DFT results

Task: estimate the r2SCAN+SOC result for WRu2Ag (#63).
Answer: volume 14.8 Å^3/atom

Q: What does PET-MAD-S 1.6 (machine-learned potential) give for Na4AgF4Br (Cm)?
A: The maximum zone-centre phonon frequency ω_max of the modelled cell is 357.3 cm⁻¹.

Task: estimate the r2SCAN result for Tl2InH3F6 (#12).
Answer: directional harmonic mean hole mass ⟨1/m_h*⟩⁻¹ 2.711 m0 and maximum zone-centre phonon frequency ω_max of the modelled cell 1249 cm⁻¹

Q: What does PBEsol give for BaPdGe3 (#107) (at p = 0.5 GPa) (remark: without LO-TO splitting)?
A: The top zone-centre optical mode is 207 cm⁻¹.